DFT results

Formula  Case  Theory  Remark  Principal ²⁵Mg hyperfine value (smallest in size) [MHz]  Principal ²⁵Mg hyperfine value (middle in size) [MHz]  Principal ²⁵Mg hyperfine value (largest in size) [MHz]
B1 MgO  Ga-vacancy pair (Ga(Mg)–V(Mg)), charge +1, spin 1, about C2v symmetry, nucleus: Mg with 6 O at 2.06 to 2.14 Å, 2.14 Å from the atom with the most spin, mean of 4 alike  HSE06  the isotropic part lacks core polarization  0.83  1.15  1.19